First-principles data

Al2Ga2Sb3As (Fmm2); DFT-PBEsol; atomic volume: 27 Å^3/atom
ZnSn2O3 (P4mm); rev-vdW-DF2; atomic volume: 18 Å^3/atom
Cd4SSeTe2 (Pm), biaxial ε∥ = +3%, (001) plane; Stillinger-Weber (force field); atomic volume: 31 Å^3/atom
stannite Cu2CdGeSe4 (I-42m), -2.4% biaxial strain in the (001) plane; DFT-PBEsol; atomic volume: 22 Å^3/atom